Computed values

## W2GaC (P6_3/mmc, hexagonal)
revTPSS results
volume: 13.0 Å³/atom

## YNiGa2Al4 (P4/mmm, tetragonal)
MACE-MPA-0 (machine-learned potential) results
volume: 17.5 Å³/atom

## CdHgSTe (Pmm2, orthorhombic)
r²SCAN0 results
volume: 29.8 Å³/atom

## LaLu3N2Se2F2 (Cm, monoclinic)
r²SCAN+SOC results
volume: 18.9 Å³/atom

## WFe3Si2 (P4/mmm, tetragonal)
HSE03 results
density of states within about 0.4 eV of the Fermi level: 0.300 states/eV per atom

## Ti2Ni (I4/mmm, tetragonal), biaxial ε_∥ = -1.2%, (001) plane
PET-OMAD-S (machine-learned potential) results
lowest optical phonon at the zone centre (negative if imaginary): 170.5 cm⁻¹

## RbKZn2Sb2 (P-3m1, trigonal)
PBEsol results
lowest optical phonon at the zone centre (negative if imaginary): 38.22 cm⁻¹

## WTaC2 (Pmm2, orthorhombic)
RPA@r²SCAN results
formation energy: -0.23 eV/atom